{"formula": "Li3TlZn4F12", "sg": "Im-3, no. 204", "xc": "r2SCAN", "principal EFG component Vzz at the Li site [×10²¹ V/m²]": 0.29, "asymmetry parameter of the electric field gradient at Li": 0.11, "Li quadrupolar coupling constant CQ (absolute value) [MHz]": 0.279, "highest Li NQR frequency [MHz]": 0.140, "principal EFG component Vzz at the Tl site [×10²¹ V/m²]": 0.00, "principal EFG component Vzz at the Zn site [×10²¹ V/m²]": 1.58}
{"formula": "LaZn2Sb2", "sg": "P-3m1, no. 164", "xc": "r2SCAN+rVV10", "principal EFG component Vzz at the La site [×10²¹ V/m²]": 0.36, "asymmetry parameter of the electric field gradient at La": 0.00, "La quadrupolar coupling constant CQ (absolute value) [MHz]": 1.78, "highest La NQR frequency [MHz]": 0.381, "principal EFG component Vzz at the Zn site [×10²¹ V/m²]": 0.06, "asymmetry parameter of the electric field gradient at Zn": 0.00}